Calculated properties

r²SCAN+rVV10 run on orthorhombic TbTe3 (space group Cmcm) finished: hyperbolic bandwidth = 1.95 eV, average interband contribution to Im(ε) in the 800–2500 nm range = 17
r2SCAN run on orthorhombic TaNb6Mo (space group Cmmm) finished: hyperbolic bandwidth = 0.00 eV, average interband contribution to Im(ε) in the 800–2500 nm range = 22
r²SCAN+rVV10 run on tetragonal Sr2InBi4 (space group P-4m2) finished: hyperbolic bandwidth = 0.92 eV, average interband contribution to Im(ε) in the 800–2500 nm range = 9.2
r2SCAN run on Au3Ge2 (space group Cmcm) finished: hyperbolic bandwidth = 0.00 eV, average interband contribution to Im(ε) in the 800–2500 nm range = 61